Computed values

Crystal, Space group, System, Functional, Remark, Result
Zn4K2Cs2Sb3P, "Cm, no. 8", -, PET-MAD-S 1.6 (machine-learned potential), -, transverse sound velocity v_t of the polycrystalline aggregate 2.211 km/s; θ_D from the mean sound velocity 229.9 K
Ru2IrCo, P-6m2, "(11-20) surface, 4.0 Å film", HSE06, -, magnetic moment per atom 1.28 μ_B/atom
FePdAl2, P4/mmm, "(110) surface, 8.3 Å film", AM05, -, density of states within about 0.2 eV of the Fermi energy 0.741 states/eV per atom; degree of spin polarisation around E_F -36.42 %; maximum local spin moment 1.613 Bohr magnetons
(10-11)-oriented Al4Pt2Mn surface, "R-3m, no. 166", 10.8 Å film, LDA, -, work function Φ 4.55 eV
SnPbCd8Se2Te8, Cmmm, -, PBEsol, -, computed band-gap energy 0.00 eV
(1 1 0)-oriented Zr4HfC4N surface, "I4/mmm, no. 139", 7.0 Å film, HSE06, -, density of states within about 0.2 eV of the Fermi energy 0.151 states/eV per atom
Fe7Si, I4/mmm, -, HSE06, doubtful: it includes the strain energy of another functional's geometry, enthalpy of formation -0.01 eV/atom
RbLiBr2, Immm, "(001) surface, 7.7 Å film", HSE06, -, E_surf 0.21 J/m²